HgAg2GeSOTe2 [P1] | HSE12 (remark: doubtful: it includes the strain energy of another functional's geometry) | mixing enthalpy with respect to C2 Ag2HgGeS2Te2 and C2 Ag2HgGeO2Te2: 44.84 meV/atom